## cyclo[CH2CHCHCHCHCH] adsorbed on Si/Ti-terminated C54-TiSi2(131) (axes a < b < c)
rev-vdW-DF2 results
nearest surface Ti distance from adsorbate C: 2.25 Å
nearest surface Si distance from adsorbate C: 1.97 Å
longest carbon-carbon bond length in the adsorbate: 1.53 Å